transition-state theory on PBE0-D3(BJ) run on gas-phase reaction Ge(OMe)2 → GeH(OMe) + HCHO (remark: not checked against measurements; the saddle lies below the separated products) finished: base-10 logarithm of the high-pressure limiting rate constant (in s⁻¹) at 200 °C = -5.8, base-10 logarithm of the high-pressure limiting rate constant (in s⁻¹) at 300 °C = -2.4, base-10 logarithm of the high-pressure limiting rate constant (in s⁻¹) at 400 °C = 0.0
r²SCAN+rVV10 run on H-covered Ni(111) at a coverage of 19.2 H atoms/nm², starting from the clean surface, reaction 1/2 H2(g) → H(surface), A = 0.62 nm² per surface cell (remark: this method missed its lab check) finished: mean differential reaction energy over the range from zero to this coverage = -0.56 eV, coverage-averaged reaction energy, 14.4 nm⁻² → this coverage = -0.57 eV
transition-state theory on rev-vdW-DF2//r²SCAN+rVV10 run on methylated a-SiO2 slab modeling SiOCH, bearing 2.8 Si-CH3 groups and 1.4 OH groups per nm², reaction O-[C3H9Si]* + MoO2Cl2 → O-MoOCl2(O[C3H9Si])* at a full inhibitor layer of (dimethylamino)trimethylsilane (bound by SiMe3(NMe2) + H* → SiC3H9* + C2H7N; 0.7 per nm²), 10 Pa gas pressure, 1.45 nm² cell (remark: not checked against measurements; one patch of a glass that a learned potential made; the slab may have a lower form; with estimated vibrations) finished: log10 of the surface reaction rate constant relative to the adsorbed state, k in s⁻¹, T = 400 °C = -0.3
r2SCAN run on amorphous indium-zinc oxide (2:1 In:Zn), In atom (bonded to 5 O; 3.60 Å from the defect) at an O vacancy (charge 0; the missing O was bonded to 3 In; nearest metals In at 1.6 Å, In at 2.0 Å, In at 2.3 Å, In at 3.6 Å and In at 3.6 Å) (remark: not checked against measurements; a learned potential made the glass; it may ionize in a larger cell; with the core hole its sign may differ) finished: In 1s binding energy shift without final-state effects, relative to the In average in the defect-free film = 0.34 eV, initial-state indium 1s core-electron binding energy minus that of the same atom without the defect = 0.03 eV